## La₃SbAsO [P2₁/m]
r2SCAN+rVV10 results
elastic constant (C44): 27.1 GPa
elastic constant (C55): 25.1 GPa
elastic constant (C66): 57.1 GPa
elastic constant (C15): -0.5 GPa
elastic constant (C25): -4.3 GPa
elastic constant (C35): -2.7 GPa

## ZrCrCa₂O₆ [P2₁/c]
r2SCAN+U results
elastic constant (C11): 288 GPa
elastic constant (C12): 138 GPa
elastic constant (C13): 102 GPa
elastic constant (C22): 308 GPa
elastic constant (C23): 97.3 GPa
elastic constant (C33): 341 GPa

## RhNi₄ [I4/m]
r²SCAN results
elastic constant (C11): 341 GPa
elastic constant (C12): 152 GPa
elastic constant (C13): 183 GPa
elastic constant (C33): 309 GPa
elastic constant (C44): 141 GPa
elastic constant (C66): 113 GPa

## CaHAsO₄·2H₂O [Cc]
r2SCAN+rVV10 results
elastic constant (C11): 97.1 GPa
elastic constant (C12): 32.0 GPa
elastic constant (C13): 21.3 GPa
elastic constant (C22): 99.9 GPa
elastic constant (C23): 48.0 GPa
elastic constant (C33): 74.7 GPa

## AuSm₃O₆ [P-1]
r²SCAN results
elastic constant (C11): 228 GPa
elastic constant (C12): 108 GPa
elastic constant (C13): 120 GPa
elastic constant (C22): 312 GPa
elastic constant (C23): 84.1 GPa
elastic constant (C33): 172 GPa

## CsCuPuS3 [Cmcm]
r2SCAN+rVV10 results
elastic constant (C44): 16.4 GPa
elastic constant (C55): 22.8 GPa
elastic constant (C66): 18.0 GPa

## ZrFe4Si2 [Pnnm]
r²SCAN results
elastic constant (C11): 202 GPa
elastic constant (C12): 131 GPa
elastic constant (C13): 118 GPa
elastic constant (C22): 233 GPa
elastic constant (C23): 61.2 GPa
elastic constant (C33): 283 GPa

## Ni3Ti2Te3O16 [Cm]
r2SCAN+U results
elastic constant (C11): 199 GPa
elastic constant (C12): 77.1 GPa
elastic constant (C13): 50.1 GPa
elastic constant (C22): 257 GPa
elastic constant (C23): 62.0 GPa
elastic constant (C33): 125 GPa

## C₁₂H₁₂Br₂CdN₂ [C2/c]
r2SCAN+rVV10 results
elastic constant (C46): 1.4 GPa

## Ba3Sr7In4 [C2/m]
r²SCAN results
elastic constant (C11): 28.5 GPa
elastic constant (C12): 13.9 GPa
elastic constant (C13): 12.6 GPa
elastic constant (C22): 35.7 GPa
elastic constant (C23): 9.2 GPa
elastic constant (C33): 28.3 GPa

## NaMgPSO₃·9H₂O [P2₁]
r2SCAN+rVV10 results
elastic constant (C46): 0.5 GPa

## Nb₅Ta₂Ti₂ [P-1]
r²SCAN results
elastic constant (C11): 217 GPa
elastic constant (C12): 138 GPa
elastic constant (C13): 131 GPa
elastic constant (C22): 211 GPa
elastic constant (C23): 145 GPa
elastic constant (C33): 215 GPa